Relaxed structures from a DFT study of these cases:
- a Ge dangling bond (backed by two Ge and one O) with added Cl near the interface of Al2O3 on Ge(001)
- a Ge dangling bond (backed by two Ge and one O) near the interface of Al2O3 on Ge(001)

They can include metastable forms and reference structures, such as a clean host or a free molecule. Learned potentials proposed many of the starting structures, and made any amorphous part.

A periodic cell (Al52ClGe96H3O90, charge -1, net moment 1 μB), relaxed in r2SCAN:
242
Lattice="11.3521 0 0 0 11.3521 0 0.9681 0.4424 29.8057" pbc="T T T"
O 8.551 8.681 0.103
Ge 4.978 10.524 0.315
O 6.706 11.123 0.341
Ge 4.374 4.22 0.49
Ge 2.1 1.931 0.58
Ge 7.513 1.326 0.745
Ge 10.629 4.843 0.797
Ge 1.095 6.543 0.831
Ge 7.455 7.407 0.845
Ge 9.871 9.685 0.897
Ge 3.363 0.214 1.948
Ge 5.937 2.851 1.892
Ge 0.347 3.006 1.98
Ge 3.093 5.729 1.995
Ge 5.779 8.713 1.994
Ge 8.846 5.811 2.116
Ge 0.234 8.453 2.111
Ge 8.847 0.063 2.274
Ge 1.758 10.084 3.286
Ge 7.336 4.328 3.355
Ge 4.504 7.179 3.406
Ge 10.357 1.532 3.468
Ge 4.612 1.554 3.529
Ge 1.775 4.301 3.508
Ge 7.336 9.958 3.522
Ge 10.179 7.196 3.642
Ge 8.814 2.936 4.803
Ge 5.954 5.763 4.819
Ge 3.104 8.632 4.798
Ge 0.391 0.089 4.855
Ge 5.998 0.094 4.909
Ge 3.178 2.933 4.942
Ge 0.322 5.733 4.902
Ge 8.774 8.631 4.987
Ge 1.762 1.498 6.327
Ge 7.425 1.525 6.289
Ge 10.222 4.335 6.274
Ge 4.576 4.382 6.314
Ge 1.71 7.217 6.277
Ge 7.356 7.162 6.31
Ge 4.535 10.026 6.259
Ge 10.256 10.071 6.294
Ge 8.844 0.127 7.717
Ge 0.289 2.928 7.691
Ge 5.993 2.945 7.703
Ge 3.142 5.806 7.696
Ge 8.819 5.76 7.695
Ge 0.288 8.619 7.702
Ge 5.947 8.62 7.689
Ge 3.169 11.429 7.724
Ge 4.582 1.515 9.134
Ge 10.245 1.539 9.141
Ge 7.42 4.35 9.114
Ge 1.711 4.369 9.105
Ge 4.543 7.221 9.115
Ge 10.218 7.193 9.13
Ge 1.715 10.033 9.102
Ge 7.39 10.043 9.105
Ge 3.102 2.912 10.522
Ge 5.998 5.802 10.472
Ge 3.11 8.623 10.514
Ge 8.791 8.622 10.539
Ge 11.685 11.471 10.51
Ge 8.817 2.943 10.55
Ge 11.659 5.787 10.552
Ge 6.022 11.482 10.563
Ge 4.568 4.375 11.824
Ge 4.517 10.059 11.888
Ge 10.234 10.094 11.888
Ge 1.694 1.502 12.013
Ge 7.447 1.542 12.025
Ge 10.26 4.327 11.96
Ge 7.355 7.193 11.961
Ge 1.705 7.252 11.978
Ge 5.94 3.025 13.31
Ge 3.183 5.762 13.256
Ge 8.835 5.765 13.326
Ge 5.876 8.65 13.308
Ge 11.628 8.749 13.353
Ge 3.148 11.417 13.399
Ge 8.961 11.496 13.421
Ge 11.561 2.848 13.462
Ge 1.809 4.3 14.637
Ge 7.359 10.078 14.603
Ge 4.657 1.479 14.73
Ge 10.198 7.292 14.686
Ge 7.453 4.317 14.772
Ge 4.474 7.197 14.755
Ge 1.64 10.146 14.915
Ge 10.129 1.615 15.148
Ge 11.771 5.868 15.829
Ge 6.46 0.485 15.979
Ge 6.262 6.053 15.98
Ge 8.564 8.568 16.023
Ge 3.113 2.783 16.096
Ge 2.777 8.358 16.146
Ge 7.938 2.47 16.357
Ge 0.57 0.436 16.558
O 7.467 7.235 16.67
O 1.495 7.056 16.823
H 11.048 5.175 16.997
O 1.773 1.903 17.084
O 6.368 3.138 17.358
O 9.104 9.5 17.372
H 5.961 11.519 17.376
O 3.579 9.14 17.455
O 3.578 3.551 17.637
O 5.77 5.852 17.709
O 8.701 2.331 18.043
O 11.705 11.001 18.078
O 6.473 9.159 18.179
Al 5.241 4.226 18.381
Al 6.592 7.353 18.53
Al 1.841 3.148 18.56
Al 0.992 6.765 18.583
Al 4.78 9.188 18.674
O 1.68 5.091 18.803
Al 7.041 2.417 18.96
O 11.409 3.061 18.962
Al 8.341 9.375 18.975
O 5.766 1.284 19.208
O 1.268 8.334 19.183
O 10.748 6.214 19.317
O 8.132 7.58 19.376
Al 11.693 9.787 19.378
Al 9.863 2.225 19.516
O 5.047 7.687 19.556
O 6.597 3.959 19.707
O 4.359 4.786 19.809
O 10.056 9.17 19.825
O 4.45 10.402 19.916
Al 11.2 4.583 20.016
O 7.697 10.664 20.027
O 2.489 3.014 20.212
Al 6.014 11.303 20.212
O 8.099 1.894 20.328
Al 2.706 4.928 20.325
Al 9.784 7.441 20.313
O 10.261 0.7 20.527
O 9.762 3.746 20.656
O 1.353 10.709 20.682
Al 5.619 4.439 21.118
O 2.949 6.581 21.069
Al 3.09 10.486 21.08
Al 8.541 0.318 21.33
O 1.054 4.97 21.274
Al 4.516 7.511 21.25
Al 11.614 0.459 21.636
Al 8.401 3.129 21.585
O 5.65 6.144 21.67
O 11.167 7.389 21.708
O 8.774 6.986 21.793
Al 2.722 2.404 21.866
Al 1.393 6.618 21.92
O 3.443 0.664 22.001
O 4.553 3.317 22.043
O 3.497 8.996 21.993
O 6.261 11.539 21.982
O 6.237 8.533 22.081
O 0.96 1.916 22.304
O 7.254 4.236 22.294
Al 7.068 7.001 22.252
O 8.835 1.679 22.542
O 8.492 10.343 22.654
Al 10.028 7.118 23.04
Al 4.9 0.611 23.055
Al 6.748 9.878 23.101
O 11.265 10.9 23.133
O 2.568 3.27 23.491
O 1.728 6.711 23.579
Al 4.298 3.476 23.801
Al 3.828 9.077 23.756
O 5.091 10.381 23.842
O 7.397 6.468 23.919
Al 9.754 10.26 23.947
Al 0.884 2.72 24.037
Al 7.104 4.618 24.055
O 10.387 5.807 24.209
O 9.99 8.471 24.159
O 4.822 1.843 24.29
Al 8.876 1.854 24.253
O 10.298 2.92 24.399
O 4.425 7.616 24.384
O 7.396 2.797 24.502
O 5.292 4.823 24.456
Al 1.029 10.93 24.549
O 2.566 10.033 24.629
Al 12.13 5.952 24.724
O 7.119 9.128 24.82
O 1.293 1.255 25.028
O 9.034 11.585 24.958
O 0.856 4.265 25.185
Al 9.935 4.425 25.37
Al 4.872 6.345 25.432
Al 7.618 7.473 25.362
O 8.157 4.746 25.626
O 11.202 10.082 25.572
Al 10.689 8.279 25.93
O 6.574 0.396 26.083
Al 5.158 1.502 26.058
O 12.003 7.022 26.126
Al 6.399 9.999 26.25
Al 7.306 3.273 26.257
O 3.674 0.621 26.402
O 9.018 7.657 26.397
Al 3.222 10.189 26.362
O 6.321 6.873 26.456
O 5.629 3.109 26.619
Al 2.077 1.469 26.736
O 2.717 3.128 26.71
O 3.729 5.905 26.715
Al 8.383 11.681 26.68
O 8.482 2.153 26.867
O 4.862 9.65 26.948
Al 12.221 3.868 26.968
O 10.406 4.08 27.04
O 2.74 8.549 26.967
O 1.667 11.009 27.229
Al 2.114 6.886 27.283
O 7.886 9.981 27.311
O 11.878 2.182 27.44
Al 11.243 10.579 27.443
O 10.677 8.919 27.641
O 9.955 11.745 27.554
Al 3.393 4.403 27.652
Al 10.096 2.276 27.75
O 1.713 5.149 27.861
Al 8.952 8.675 27.954
Al 6.382 6.812 28.272
Al 3.899 8.668 28.413
Cl 5.532 1.475 28.801
O 6.207 5.182 28.878
O 7.987 7.448 28.896
O 2.529 7.387 28.99
O 5.237 7.797 29.035
Al 2.108 11.075 29.005
O 2.421 1.421 29.078
H 11.013 4.971 29.24
O 11.755 10.735 29.305
O 9.536 2.542 29.41
O 3.854 3.864 29.41
O 3.369 10.026 29.395

A periodic cell (Al52ClGe96H3O90), relaxed in r2SCAN:
242
Lattice="11.3521 0 0 0 11.3521 0 0.9681 0.4424 29.8057" pbc="T T T"
O 1.948 9.377 0.021
O 6.443 0.158 0.141
O 8.484 8.724 0.101
Ge 2.057 1.962 0.534
Ge 4.306 4.26 0.573
Ge 10.498 4.778 0.749
Ge 5.005 10.628 0.7
Ge 7.517 1.448 0.775
Ge 7.436 7.405 0.82
Ge 0.959 6.42 0.925
Ge 9.812 9.712 0.902
Ge 5.953 2.97 1.942
Ge 3.258 0.367 2.046
Ge 0.269 2.991 1.956
Ge 5.793 8.695 2.024
Ge 2.966 5.672 2.104
Ge 8.809 5.833 2.14
Ge 0.204 8.463 2.058
Ge 8.77 0.063 2.28
Ge 1.699 10.09 3.287
Ge 7.307 4.407 3.424
Ge 4.401 7.209 3.41
Ge 10.288 1.53 3.47
Ge 4.619 1.647 3.568
Ge 1.663 4.25 3.576
Ge 10.146 7.246 3.639
Ge 7.275 9.996 3.572
Ge 8.779 2.968 4.825
Ge 5.9 5.834 4.843
Ge 3.045 8.674 4.824
Ge 0.342 0.107 4.86
Ge 0.244 5.752 4.923
Ge 5.939 0.133 4.95
Ge 3.126 2.941 4.994
Ge 8.721 8.641 5.003
Ge 7.392 1.555 6.31
Ge 4.524 4.427 6.325
Ge 10.174 4.354 6.309
Ge 1.657 7.23 6.284
Ge 7.309 7.195 6.349
Ge 4.486 10.051 6.287
Ge 10.207 10.089 6.299
Ge 1.713 1.496 6.358
Ge 8.809 0.149 7.731
Ge 0.253 2.947 7.712
Ge 5.952 2.979 7.709
Ge 3.094 5.835 7.717
Ge 8.77 5.777 7.721
Ge 11.591 8.635 7.709
Ge 5.906 8.653 7.718
Ge 3.121 11.439 7.755
Ge 4.545 1.537 9.14
Ge 1.676 4.387 9.122
Ge 7.379 4.365 9.137
Ge 4.506 7.243 9.131
Ge 10.181 7.207 9.146
Ge 1.672 10.038 9.12
Ge 7.359 10.068 9.123
Ge 10.215 1.553 9.156
Ge 3.071 2.928 10.532
Ge 5.96 5.82 10.485
Ge 3.073 8.635 10.531
Ge 11.653 11.482 10.525
Ge 8.786 2.953 10.562
Ge 11.627 5.804 10.569
Ge 8.76 8.639 10.55
Ge 5.992 11.508 10.574
Ge 4.538 4.386 11.833
Ge 4.49 10.073 11.893
Ge 10.211 10.099 11.899
Ge 1.671 1.513 12.021
Ge 7.426 1.552 12.041
Ge 10.233 4.334 11.97
Ge 7.326 7.207 11.967
Ge 1.681 7.259 11.996
Ge 5.921 3.044 13.311
Ge 3.162 5.768 13.27
Ge 8.805 5.772 13.324
Ge 5.852 8.661 13.316
Ge 11.608 8.756 13.365
Ge 3.128 11.431 13.406
Ge 8.944 11.496 13.43
Ge 11.547 2.86 13.472
Ge 7.346 10.073 14.611
Ge 4.655 1.488 14.723
Ge 1.798 4.306 14.656
Ge 10.181 7.281 14.68
Ge 7.426 4.333 14.776
Ge 4.466 7.194 14.765
Ge 1.63 10.15 14.921
Ge 10.127 1.613 15.151
Ge 11.746 5.863 15.842
Ge 6.458 0.493 15.971
Ge 6.244 6.054 16.024
Ge 8.55 8.541 16.017
Ge 3.133 2.795 16.104
Ge 2.762 8.348 16.139
Ge 7.944 2.484 16.337
Ge 0.585 0.442 16.568
O 7.475 7.212 16.696
O 1.47 7.062 16.818
H 11.027 5.172 17.012
O 1.8 1.904 17.084
O 6.397 3.2 17.346
O 9.137 9.467 17.348
H 5.921 11.503 17.343
O 3.567 9.087 17.463
O 3.596 3.561 17.655
O 5.737 5.874 17.753
O 8.739 2.365 18.008
O 11.741 10.997 18.084
O 6.445 9.135 18.189
Al 5.257 4.233 18.424
Al 1.872 3.159 18.551
Al 1.031 6.781 18.593
Al 6.601 7.354 18.591
Al 4.752 9.122 18.696
O 1.732 5.112 18.812
Al 7.095 2.466 18.93
O 11.442 3.082 18.932
Al 8.438 9.35 18.965
O 5.821 1.315 19.111
O 1.342 8.338 19.198
O 10.791 6.23 19.324
O 8.165 7.582 19.403
Al 11.753 9.78 19.383
Al 9.899 2.238 19.493
O 5.065 7.667 19.635
O 6.665 4.003 19.698
O 10.121 9.147 19.822
O 4.394 4.679 19.926
O 4.471 10.402 19.879
O 7.775 10.68 19.913
Al 11.249 4.597 20
Al 6.076 11.262 20.008
O 2.481 3.009 20.218
O 8.147 1.954 20.296
Al 9.828 7.433 20.349
Al 2.729 4.943 20.351
O 10.252 0.708 20.503
O 9.831 3.76 20.65
O 1.373 10.702 20.708
O 2.991 6.583 21.112
Al 3.138 10.486 21.095
Al 5.738 4.4 21.163
Al 8.461 0.37 21.291
O 1.088 4.963 21.273
Al 4.553 7.527 21.362
Al 11.558 0.401 21.63
Al 8.485 3.155 21.579
O 5.69 6.111 21.716
O 11.211 7.367 21.739
O 6.413 11.664 21.742
Al 2.526 2.306 21.815
O 8.815 6.999 21.836
O 3.462 0.74 21.855
Al 1.435 6.594 21.962
O 4.944 3.03 22.12
O 6.261 8.532 22.088
O 3.585 9.056 22.065
O 0.864 1.874 22.332
O 7.369 4.265 22.313
Al 7.103 6.993 22.282
O 8.818 1.698 22.541
Al 5.076 1.12 22.591
O 8.496 10.372 22.599
Al 6.786 9.928 23.027
Al 10.085 7.097 23.08
O 11.238 10.86 23.129
O 2.619 3.257 23.35
O 1.765 6.598 23.611
O 5.187 10.69 23.639
Al 4.329 3.405 23.806
O 7.404 6.422 23.94
Al 3.997 9.196 23.861
Al 9.718 10.245 23.921
Al 0.869 2.721 24.06
Al 7.113 4.583 24.074
O 4.794 1.76 24.238
O 4.466 7.575 24.243
O 10.025 8.471 24.172
Al 8.838 1.862 24.254
O 10.413 5.806 24.296
O 10.265 2.93 24.405
O 5.285 4.782 24.45
O 7.31 2.756 24.54
Al 1.007 10.92 24.525
O 2.506 9.966 24.611
O 7.241 9.08 24.704
Al 0.821 5.914 24.799
O 9.049 11.588 24.937
O 1.297 1.245 25.023
O 0.926 4.205 25.198
Al 7.694 7.426 25.345
Al 4.998 11.72 25.293
Al 9.9 4.406 25.409
Al 4.869 6.361 25.384
O 8.128 4.7 25.646
O 11.219 10.091 25.606
Al 10.762 8.279 25.941
O 4.805 9.77 25.87
O 6.626 11.603 25.969
O 12.133 7.098 26.119
Al 6.522 9.827 26.162
O 3.586 0.498 26.318
Al 7.189 3.232 26.303
O 9.083 7.61 26.403
Al 3.091 10.064 26.351
O 6.306 7.024 26.451
Al 8.356 11.669 26.648
Al 2.113 1.446 26.748
O 3.785 5.8 26.706
O 2.762 3.111 26.778
O 8.39 2.126 26.913
O 5.638 3.498 26.955
Al 0.96 3.844 27.021
O 10.421 4 27.035
O 2.917 8.513 27.197
Al 2.205 6.723 27.35
O 7.914 9.907 27.285
O 1.657 10.918 27.313
Al 4.073 4.077 27.402
Al 11.21 10.6 27.442
O 11.915 2.136 27.473
O 9.917 11.754 27.523
Al 10.089 2.27 27.729
O 10.705 8.919 27.674
O 1.519 5.206 27.899
Al 8.987 8.629 27.939
Al 6.296 6.971 28.277
Cl 5.171 11.115 28.502
Al 3.631 8.572 28.843
O 7.961 7.458 28.889
O 6.034 5.419 29.004
O 5.272 8.139 28.978
O 2.554 1.333 29.053
O 2.601 7.153 29.128
Al 1.999 11.048 29.091
H 10.876 4.953 29.188
O 11.617 10.889 29.337
O 9.574 2.56 29.421
O 4.028 3.686 29.406

A periodic cell (Al52ClGe96H3O90), relaxed in r2SCAN:
242
Lattice="11.3521 0 0 0 11.3521 0 0.9681 0.4424 29.8057" pbc="T T T"
O 8.547 8.724 0.097
Ge 4.374 4.231 0.492
O 6.671 11.18 0.546
Ge 2.049 1.972 0.609
Ge 4.964 10.654 0.684
Ge 7.556 1.391 0.809
Ge 10.614 4.88 0.773
Ge 1.094 6.558 0.822
Ge 7.485 7.418 0.805
Ge 9.884 9.707 0.885
Ge 5.95 2.91 1.914
Ge 0.319 3.064 1.998
Ge 3.071 5.729 1.993
Ge 5.792 8.679 1.963
Ge 3.266 0.352 2.099
Ge 8.852 5.846 2.124
Ge 0.233 8.47 2.102
Ge 8.891 0.087 2.288
Ge 1.717 10.1 3.323
Ge 7.337 4.383 3.373
Ge 4.453 7.21 3.389
Ge 10.363 1.573 3.494
Ge 1.759 4.335 3.531
Ge 7.321 10.006 3.499
Ge 4.641 1.645 3.591
Ge 10.178 7.234 3.649
Ge 8.809 2.977 4.816
Ge 5.948 5.827 4.813
Ge 3.092 8.668 4.814
Ge 0.383 0.132 4.885
Ge 5.999 0.127 4.926
Ge 0.309 5.77 4.918
Ge 3.163 2.986 4.979
Ge 8.748 8.663 4.976
Ge 7.424 1.562 6.3
Ge 4.569 4.445 6.319
Ge 10.218 4.367 6.289
Ge 7.351 7.199 6.321
Ge 1.697 7.25 6.288
Ge 4.533 10.057 6.268
Ge 10.23 10.105 6.292
Ge 1.762 1.53 6.354
Ge 8.836 0.16 7.728
Ge 0.283 2.958 7.706
Ge 5.984 2.987 7.7
Ge 3.132 5.847 7.712
Ge 8.81 5.789 7.702
Ge 0.268 8.654 7.701
Ge 5.942 8.652 7.7
Ge 3.168 11.455 7.736
Ge 4.578 1.549 9.135
Ge 1.707 4.398 9.114
Ge 7.413 4.378 9.119
Ge 10.209 7.222 9.135
Ge 4.539 7.254 9.125
Ge 1.704 10.06 9.103
Ge 7.384 10.072 9.112
Ge 10.241 1.567 9.15
Ge 3.095 2.935 10.526
Ge 5.989 5.826 10.476
Ge 3.097 8.648 10.515
Ge 8.783 8.647 10.544
Ge 11.677 11.494 10.515
Ge 6.016 0.16 10.564
Ge 8.807 2.966 10.553
Ge 11.651 5.814 10.555
Ge 4.563 4.395 11.826
Ge 4.509 10.083 11.882
Ge 10.229 10.114 11.89
Ge 1.688 1.522 12.015
Ge 7.442 1.561 12.029
Ge 10.253 4.348 11.959
Ge 7.348 7.214 11.963
Ge 1.7 7.272 11.981
Ge 5.934 3.041 13.309
Ge 3.175 5.778 13.255
Ge 8.828 5.782 13.324
Ge 5.866 8.67 13.305
Ge 11.622 8.766 13.352
Ge 3.141 11.433 13.398
Ge 8.954 11.511 13.422
Ge 11.553 2.865 13.459
Ge 1.803 4.311 14.633
Ge 7.355 10.087 14.601
Ge 4.655 1.489 14.724
Ge 10.196 7.303 14.681
Ge 7.451 4.326 14.766
Ge 4.471 7.21 14.751
Ge 1.638 10.154 14.912
Ge 10.127 1.626 15.147
Ge 11.765 5.875 15.824
Ge 6.455 0.491 15.976
Ge 6.261 6.06 15.971
Ge 8.561 8.572 16.018
Ge 3.108 2.788 16.086
Ge 2.769 8.36 16.143
Ge 7.931 2.476 16.352
Ge 0.566 0.438 16.552
O 7.472 7.232 16.66
O 1.492 7.057 16.816
H 11.037 5.184 16.99
O 1.768 1.904 17.07
O 6.365 3.136 17.348
O 3.573 9.14 17.449
O 9.106 9.498 17.366
H 5.952 11.536 17.375
O 3.576 3.551 17.625
O 5.771 5.85 17.697
O 8.697 2.33 18.035
O 11.702 10.997 18.067
O 6.472 9.149 18.167
Al 5.239 4.225 18.368
Al 1.834 3.143 18.548
Al 6.594 7.345 18.524
Al 0.99 6.757 18.578
Al 4.78 9.177 18.664
O 1.676 5.083 18.794
Al 7.037 2.412 18.952
O 11.404 3.055 18.953
Al 8.345 9.366 18.969
O 5.762 1.28 19.197
O 1.269 8.327 19.175
O 10.747 6.206 19.313
O 8.132 7.573 19.374
Al 11.691 9.778 19.365
Al 9.86 2.219 19.507
O 5.049 7.676 19.547
O 6.598 3.955 19.7
O 4.357 4.781 19.794
O 10.057 9.16 19.821
O 4.45 10.391 19.904
Al 11.197 4.574 20.01
O 7.696 10.657 20.012
O 2.485 3.002 20.197
Al 6.013 11.292 20.192
O 8.095 1.885 20.319
Al 2.704 4.915 20.315
Al 9.782 7.431 20.311
O 10.255 0.69 20.515
O 9.759 3.737 20.652
O 1.351 10.698 20.668
Al 5.613 4.43 21.104
O 2.948 6.566 21.063
Al 3.086 10.47 21.062
Al 4.516 7.494 21.237
O 1.054 4.953 21.268
Al 8.537 11.662 21.313
Al 11.61 0.444 21.618
Al 8.396 3.118 21.577
O 5.646 6.126 21.67
O 11.168 7.371 21.705
Al 2.711 2.39 21.849
O 8.773 6.971 21.798
Al 1.394 6.6 21.915
O 3.436 0.651 21.987
O 4.535 3.32 22.024
O 3.499 8.981 21.978
O 6.258 11.521 21.964
O 6.234 8.509 22.079
O 0.95 1.901 22.291
O 7.246 4.211 22.302
Al 7.067 6.977 22.254
O 8.826 1.666 22.534
O 8.486 10.329 22.634
Al 4.896 0.592 23.028
Al 10.035 7.097 23.038
Al 6.746 9.864 23.082
O 11.265 10.872 23.114
O 2.559 3.249 23.482
O 1.726 6.689 23.576
Al 3.836 9.054 23.737
Al 4.286 3.47 23.776
O 5.092 10.366 23.829
O 7.39 6.435 23.923
Al 9.75 10.237 23.912
Al 0.874 2.701 24.019
Al 7.104 4.585 24.065
Al 8.877 1.833 24.243
O 10.386 5.791 24.223
O 10.006 8.458 24.151
O 4.834 1.841 24.251
O 10.295 2.904 24.397
O 4.425 7.596 24.387
O 7.391 2.766 24.519
O 5.293 4.781 24.489
Al 1.034 10.896 24.519
O 2.57 10 24.613
Al 12.135 5.926 24.724
O 7.127 9.104 24.803
O 9.066 11.562 24.944
O 1.289 1.225 25.001
O 0.861 4.24 25.187
Al 7.628 7.455 25.349
Al 9.934 4.403 25.38
Al 4.883 6.329 25.431
O 8.153 4.712 25.646
O 11.244 10.052 25.58
Al 10.716 8.26 25.92
Al 5.178 1.456 25.986
O 6.598 11.715 26.019
O 12.024 6.992 26.133
Al 6.404 9.975 26.227
O 3.684 0.598 26.341
Al 7.309 3.228 26.275
Al 3.232 10.161 26.337
O 9.033 7.644 26.379
O 6.331 6.87 26.456
Al 2.086 1.44 26.675
O 5.652 2.992 26.714
O 2.733 3.096 26.697
O 3.752 5.88 26.725
Al 8.405 11.649 26.655
O 8.496 2.113 26.871
O 4.869 9.633 26.935
Al 0.885 3.84 26.967
O 10.42 4.047 27.048
O 2.75 8.534 26.98
O 1.707 10.997 27.238
Al 2.14 6.859 27.283
O 7.889 9.967 27.3
O 11.901 2.148 27.43
Al 11.276 10.554 27.434
Al 3.419 4.362 27.641
O 10.694 8.896 27.641
O 9.973 11.709 27.552
Al 10.114 2.24 27.741
O 1.74 5.11 27.875
Al 8.965 8.667 27.915
Al 6.395 6.823 28.266
Al 3.925 8.672 28.414
Cl 5.469 0.998 28.752
O 6.201 5.197 28.882
O 8.019 7.44 28.877
O 2.576 7.358 28.991
Al 2.147 11.062 29.013
O 2.422 1.409 29.142
O 5.29 7.842 29.05
H 10.988 4.984 29.225
O 11.786 10.718 29.296
O 9.54 2.526 29.4
O 3.913 3.794 29.402
O 3.401 10.007 29.44
